First-principles data

The (100) surface plane of ordered Mg0.5Hg0.5SnP2 [I-4, #82] was studied in r²SCAN+rVV10, where its surface energy equals 0.80 J m-2.